Compound & Symmetry & Case & Theory & Remark & Result & measured \\
\hline
Sr2Pt4Ga3Sb & P-4m2, #115 & neutral Sb on the Ga site (Sb_{Ga}) (4-fold site), 30-atom supercell, referenced to the pure elements & SOGGA & doubtful: it includes the strain energy of another functional's geometry & E_f 0.29 eV & - \\
NiCu & R-3m, #166 & Ni-site Co (Co_{Ni}) (next to 3 Cu and 9 Ni), 6.25% Co-doped & DFT-r2SCAN & - & near-Fermi-level density of states (DOS, window half-width ≈ 0.4 eV) 0.756 states/eV per atom; spin polarization near the Fermi level -51.76 %; largest local magnetic moment (spin contribution) 1.968 μB & - \\
V3W6Cr2 & C2/m & - & PET-OMat-S (machine-learned potential) & - & formation enthalpy -0.03 eV per atom & - \\
NbCrN(101) surface & P4/nmm, #129 & t_film = 5.5 Å & DFT-r2SCAN & - & average nearest-neighbor distance 2.032 angstrom; height difference between the highest and lowest nuclei in the film 4.734 angstrom; minimum distance between any two atoms 1.945 angstrom & - \\
WMoAl2 & P4mm & (110) surface, 11.4 Å film & DFT-PBEsol & - & work function φ 4.62 eV & - \\
TaNbCu3Al3 & P4mm, #99 & Cu-site Li (Li_{Cu}) (next to 2 Al, 6 Cu, 2 Nb and 2 Ta), sublattice concentration 1/12 & DFT (LDA) & doubtful: it includes the strain energy of another functional's geometry & energy of substitution 0.57 eV & - \\
Nb2W5C7 & P-6m2 & B substituting for C (site 2 of 4), 14.3% B & r2SCAN+SOC & - & near-Fermi-level density of states (DOS, window half-width ≈ 0.4 eV) 0.402 states/eV per atom & - \\
Ge3Si & Pmmn & Sn substituting for Si, 12.5% Sn & DFT-HSE06 & - & theoretical largest gap near E_F 0.763 eV; theoretical HOMO-LUMO gap 0.763 eV & - \\
Mg2Co2Si & P4/mbm, #127 & - & MACE-MPA-0 (machine-learned potential) & - & average volume per atom 14.3 Å^3/atom & - \\
HgSe & Cmc21 & - & DFT-r2SCAN & - & lattice parameter along the a axis 4.375 angstrom; b lattice parameter 7.567 angstrom; c-axis lattice parameter 7.150 angstrom; mass density 7.845 g cm⁻³; average nearest-neighbor distance 2.675 angstrom; avg. distance from Hg to its 4 NNs 2.679 angstrom & HgSe (F-43m): density 8.25 g/cm³ (300 K) \\
Cd3Zn2Te5 & I-4m2 & (100) surface, 8.9 Å film & DFT-PBEsol & - & valence band maximum below the vacuum level 5.20 eV & - \\
TaSn3S4Se4 & Pm, #6 & 2D sheet, 1L & N12 & doubtful: it includes the strain energy of another functional's geometry & formation enthalpy -0.47 eV per atom & - \\